When AgI (P63mc) is measured, the size of the birefringence is 0.01 (iodyrite, single crystal, at 589 nm) and the refractive index is 2.22 (wurtzite). With an independent-particle absorption spectrum (r2SCAN+rVV10, shifted to HSE06's gap), we obtain for beta-AgI (space group P63mc) a 589 nm birefringence of 0.010, a n(589 nm) of 2.26 and a theoretical energy of the absorption threshold above the fundamental gap of 0.04 eV.